DFT results

Crystal & System & Functional & Remark & Result \\
\hline
otherwise unpassivated Si(001)-(2×1) & reaction PH* → P* + H* (decomposition of an adsorbed fragment; the group's H moves to a surface Si atom that is two bonds from its site) bridging the two atoms of one dimer (Si and Si), 2.36 nm² surface cell & r2SCAN+rVV10 & this method missed its lab check on barriers; the path was followed in a higher electronic state & activation barrier 0.91 eV; reverse barrier 0.96 eV \\
amorphous SiO$_2$ surface with an OH density of 4.1 nm⁻² & reaction O-H* + SiMe3Cl → O-SiMe2Cl* + CH4 (first ligand exchange), 1.45 nm² surface cell & ωB97M-V//r2SCAN+rVV10 with a CCSD(T) cluster correction & r2SCAN+rVV10 missed its lab check on barriers; one patch of a glass that a learned potential made & activation barrier (from the adsorbed state) 2.22 eV; transition-state energy (relative to the separated reactants) 1.36 eV; reverse barrier (from the adsorbed products) 3.32 eV; overall barrier (largest rise from any state to a later one, desorption included) 2.22 eV \\